| Formula | Space group | Theory | Remark | Result |
|---|---|---|---|---|
| tetragonal Ba₂OF₂ | P4₂/mcm | r²SCAN | - | average electron effective mass 0.65 m0 |
| tetragonal lutetium chromium silicide (LuCr₂Si₂) | I4/mmm | r²SCAN | metallic, and in good metals electrons carry most of the heat | bulk/shear modulus ratio 1.54; longitudinal wave velocity 5.33 km s⁻¹; transverse elastic wave velocity v_t 3.15 km s⁻¹; Debye sound velocity v_D 3.49 km s⁻¹; Debye temperature (Θ_D) 410 K; κ_L,min 1.0 W/(m K) |
| triclinic C₂₂H₂₀N₆O₁₀Zn | P1̄ | HSE06 | - | theoretical direct band gap 3.31 eV; theoretical fundamental gap including spin–orbit effects 2.90 eV |
| CrPd14Cu | P4/mmm | r²SCAN | - | orbital-resolved DOS at E_F for Cr 3d (eV⁻¹ per Cr atom) 1.84; orbital-resolved DOS at E_F for Pd 4d (eV⁻¹ per Pd atom) 1.30; orbital-resolved DOS at E_F for Cu 3d (eV⁻¹ per Cu atom) 0.28 |